Within transition-state theory on optB88-vdW//r2SCAN+rVV10, the reaction N-H* + MoO2Cl2 → N-MoO2Cl* + HCl at a full inhibitor layer of CF3C2H4SH (bound by CF3C2H4SH + NH2* → C3H4SF3* + NH3; 3.4 per nm²), less one molecule per cell, on amorphous Si3N4 with 4.3×10¹⁴ cm⁻² NH2 and 4.3×10¹⁴ cm⁻² NH (supercell area 1.16 nm², p_gas = 10 Pa) (remark: not checked against measurements; a lower path may exist; its edge-sharing tetrahedra may be unusually reactive; one patch of a glass that a learned potential made; the reference layer relaxed to a lower form; the slab has a lower form; with estimated vibrations) is found to have an Ea(from adsorbed state, 400 °C) in the Arrhenius rate law of 1.07 eV, a log10[k(400 °C)/s⁻¹] for the adsorbed precursor state reacting of 5.2, a log10 of the reverse rate constant in s⁻¹ at 400 °C of 11.2 and a base-10 logarithm of the reactive sticking coefficient, 400 °C of -6.3.
Within transition-state theory on HSE06-D3(BJ)//r2SCAN+rVV10, the reaction O-H* + Ru(EtCp)2 → O-Ru(EtCp)* + EtCpH (Ru(EtCp)2 = bis(ethylcyclopentadienyl)ruthenium) at a full inhibitor layer of benzotriazole (bound by benzotriazole + OH* → C6H4N3* + H2O; 2.1 per nm²), less one molecule per cell, on non-crystalline SiO2 with 4.1 surface OH groups per square nanometer (supercell area 1.45 nm², p_gas = 10 Pa) (remark: not checked against measurements; one patch of a glass that a learned potential made; the reference layer relaxed to a lower form; the slab has a lower form; with estimated vibrations) is found to have an Ea(from adsorbed state, 250 °C) in the Arrhenius rate law of 1.74 eV, a log10[k(250 °C)/s⁻¹] for the adsorbed precursor state reacting of -3.1, a log10 of the reverse rate constant in s⁻¹ at 250 °C of 8.3, a kB T² d ln k_des/dT for the gaseous product at 250 °C of 1.20 eV, a lg(k_des/s⁻¹) for gaseous product desorption, T = 250 °C of 3.5 and a base-10 logarithm of the per-site forward rate in s⁻¹ at 250 °C, assuming no reverse reaction of -9.3.